Simulation summary

Within DFT-PBEsol, ordered In₁.₅Al₀.₅O₃ (R3) is found to have a formation energy per atom of -1.95 eV/atom.
Heusler ScPd2In (Fm-3m) was studied in WC, where its electronic DOS in a window of about ±0.2 eV centered on the Fermi energy equals 0.500 states/eV per atom and its average vF equals 6.357 10⁵ m/s.
Within DFT-PBEsol, SrZn₂GeP (I4mm) is found to have an electronic DOS in a window of about ±0.2 eV centered on the Fermi energy of 0.214 states/eV per atom, a Voigt–Reuss–Hill shear modulus of 23.13 GPa, an E_VRH of 61.20 GPa, a single-crystal elastic constant C11 of 111.9 GPa, a single-crystal elastic constant C12 of 30.95 GPa and a single-crystal elastic constant C13 of 44.43 GPa.
Ba₂CaTe₃ (P3̄m1) was studied in N12, where its Debye temperature from elastic constants equals 186.1 K.